DFT results

According to r2SCAN, Ag2NbPd5 [No. 139] has a nearest neighbours (Nb–Pd) of 2.73 Å, a nearest neighbours (Pd–Pd) of 2.73 Å and a nearest neighbours (Ag–Ag) of 2.83 Å.